| Compound | System | Functional | Result |
|---|---|---|---|
| wurtzite GaN with Sc on 33.3% of the cation sites | (0001) film at -1% biaxial strain, one quasi-random Ga32Sc16N48 cell, uniform polarization reversal through the layered hexagonal structure | DFT-PBEsol | spontaneous polarization P_s (half the switched charge along c) 121.9 μC/cm² |
| GaN (wurtzite), Y content 33.3% of cation sites | uniform switching path through layered-hexagonal, (0001) film, ε_biax = -1%, one quasirandom Ga32Y16N48 cell | DFT (LDA) | spontaneous polarization P_s (half the switched charge along c) 113.6 μC/cm² |
| GaN (wurtzite), Sc content 8.33% of cation sites | uniform switching path through layered-hexagonal, (0001) film, ε_biax = -3%, one quasirandom Ga44Sc4N48 cell | DFT (LDA) | spontaneous polarization P_s (half the switched charge along c) 146.4 μC/cm² |
| Al0.67Sc0.33N (wurtzite), Y content 2.08% of cation sites | fully relaxed, one Al31Sc16YN48 SQS, uniform switching through the layered hexagonal (P6_3/mmc) structure | r2SCAN+rVV10 | spontaneous polarization P_s (half the switched charge along c) 108.7 μC/cm²; mean distance moved by the anions relative to the cations 1.045 angstrom; effective anion charge averaged over the switching path -3.02 e |